DFT results

When the Sn–Fe complex (Sn_Si–Fe_i) in diamond cubic Si (Fd-3m, No. 227) (charge +1, spin 3/2, about C2v symmetry, nucleus: Si with 4 Si at 2.34 to 2.36 Å, 4.55 Å from the atom with the most spin, mean of 4 alike) is calculated with DFT-HSE06, the net unpaired spin inside the atomic Voronoi polyhedron is 0.006 electrons, the s-orbital spin population in the atom's PAW sphere is 0.001 electrons and the site-projected net spin of p character (PAW sphere) is 0.003 electrons.